Computed values

* Sc2VNi9 (space group No. 123), Nb_V, sublattice concentration 1/4: r²SCAN substitution energy -0.22 eV
* fluorite-type PtSn2, Lu_Sn, sublattice concentration 1/16: r²SCAN+SOC substitution energy -2.16 eV